bare RuAl(110), surface Ru atom (bonded to 6 Al and 4 Ru, and to Ti of the adsorbate; level with the adsorbate-free surface's top heavy atom) beside reacted TiBr4 (split into Br3Ti (on Al and Ru) and Br (on Ru)), coverage 1.00 per nm² | RPBE ΔSCF on r2SCAN+rVV10 geometries (remark: its lab check passed, but had no case like this; other products may be lower) | ΔBE(Ru 3d5/2) vs. the substrate peak: 0.48 eV